Simulation summary

| Crystal | System | Functional | Remark | Orders of magnitude in uptake-rate ratio, oxidized Co over SiOCH, at 250 °C | Orders of magnitude in uptake-rate ratio, oxidized Co over SiOCH, at 350 °C |
|---|---|---|---|---|---|
| wurtzite CoO(0001) with 5.7 bridging OH per nm² (a model of cobalt's native oxide) versus methylated amorphous SiO2 (a model of SiOCH), with 2.8 Si-CH3 and 1.4 OH per nm² | initial uptake of bis(ethylcyclopentadienyl)ruthenium after the inhibitor acetic acid (100 Pa; a layer with a one-molecule gap in each cell wherever it stays, which leaves SiOCH with none), precursor partial pressure 10 Pa | transition-state theory on HSE06-D3(BJ)//r2SCAN+rVV10 (no better than guessing on published processes) | r2SCAN+rVV10 missed its lab check on sticking probabilities; first steps on ideal surfaces, not a film's selectivity; one patch of a glass that a learned potential made; the slab may have a lower form; this approach missed its lab check on selectivity; uptake on SiOCH may be too high; uptake on oxidised Co may be too low | -2.3 | -2.0 |